Calculated properties

| Formula | Symmetry | Theory | Result |
|---|---|---|---|
| AlRuF6 | R-3 | r²SCAN shifted to the HSE06 gap | refractive index at long wavelengths 1.57; electronic permittivity 2.47; refractive index at 589 nm 1.59; birefringence at long wavelengths 0.001; birefringence at 589 nm 0.004; Abbe number 36 |
| RbCuScBr6 | P1 | r²SCAN+rVV10 shifted to the HSE06 gap | refractive index at long wavelengths 1.96; electronic permittivity 3.84; refractive index at 589 nm 2.54; birefringence at long wavelengths 0.161; birefringence at 589 nm 0.837; onset of direct absorption at 1 per μm 2.10 eV |